Calculated properties

NEt3 adsorbed on bare TiN(100), coverage 0.86 per nm², intact
functional: r²SCAN+rVV10
remark: this method missed its lab check
E$_{slab}$+ads − E$_{slab}$ − E$_{ads}$,free: -1.16 eV

RuCp2 adsorbed on bare AlN(10-10), molecularly adsorbed at 1.08 per nm²
functional: r²SCAN+rVV10
remark: not checked against measurements; partly dissociated, with a bond stretched by over 18%
E$_{slab}$+ads − E$_{slab}$ − E$_{ads}$,free: -1.45 eV